compound  space group  system  expt.  theory  remark  result
Tl₂InN₃O₆  C2, monoclinic  -  -  MGGAC  -  directionally averaged hole effective mass (harmonic mean) 1.690 mₑ
LaPtI (lanthanum platinum iodide)  P3̄m1, trigonal  -  -  LDA (VWN)  -  directionally averaged hole effective mass (harmonic mean) 0.699 mₑ
MgCdTeSe  Cc  -  -  HSE06 hybrid DFT  -  directionally averaged hole effective mass (harmonic mean) 0.395 mₑ; shear modulus (VRH average) 15.41 GPa; isotropic Young's modulus in the Voigt–Reuss–Hill (VRH) scheme 41.32 GPa; mixing energy relative to MgCdSe₂ and MgCdTe₂ in the I4̄2d structure 9.043 meV atom⁻¹; Poisson's ratio (Voigt–Reuss–Hill average) 0.341; speed of sound (longitudinal, polycrystalline) 3.720 km/s
Rb₂GeClI₃  Immm, orthorhombic  -  -  r2SCAN meta-GGA  -  directionally averaged hole effective mass (harmonic mean) 0.144 mₑ; shear modulus (VRH average) 6.97 GPa; isotropic Young's modulus in the Voigt–Reuss–Hill (VRH) scheme 18.31 GPa; Poisson's ratio (Voigt–Reuss–Hill average) 0.313; speed of sound (longitudinal, polycrystalline) 2.584 km/s; speed of sound (shear waves, polycrystal) 1.348 km/s
BiSbSe₃  Cm, monoclinic  -  -  N12  -  directionally averaged hole effective mass (harmonic mean) 0.659 mₑ
Ba₂UMnS₂O₄  I4/mmm, tetragonal  -  -  HSE06 hybrid DFT  doubtful  directionally averaged hole effective mass (harmonic mean) 0.993 mₑ
zincblende cadmium(II) selenide  F4̄3m, cubic  -  CdSe (P63mc): hole mass 0.6 m_e  WC  -  directionally averaged hole effective mass (harmonic mean) 0.107 mₑ
La₂LuScO₆ (lanthanum lutetium scandium oxide)  P6̄m2, hexagonal  -  -  DFT (PBEsol)  -  directionally averaged hole effective mass (harmonic mean) 2.206 mₑ; shear modulus (VRH average) 60.82 GPa; isotropic Young's modulus in the Voigt–Reuss–Hill (VRH) scheme 159.9 GPa; elastic stiffness coefficient c11 225.3 GPa; elastic stiffness coefficient c12 120.6 GPa
Pb4AsI5  C2/m  -  -  DFT (PBEsol)  -  directionally averaged hole effective mass (harmonic mean) 0.197 mₑ; shear modulus (VRH average) 9.86 GPa; isotropic Young's modulus in the Voigt–Reuss–Hill (VRH) scheme 24.81 GPa; Poisson's ratio (Voigt–Reuss–Hill average) 0.258; speed of sound (longitudinal, polycrystalline) 2.123 km/s
LaBiO2Se  P21/m  -  -  r2SCAN meta-GGA  doubtful  directionally averaged hole effective mass (harmonic mean) 0.998 mₑ
AlPSe3  R3  sheet, 1 layer  -  r2SCAN+D3(BJ)  -  directionally averaged hole effective mass (harmonic mean) 0.366 mₑ
PbSn₅Te₆ (lead tin telluride)  C2/m, monoclinic  -  -  r2SCAN meta-GGA  doubtful: the gap is so narrow that the bands may be inverted  directionally averaged hole effective mass (harmonic mean) 0.038 mₑ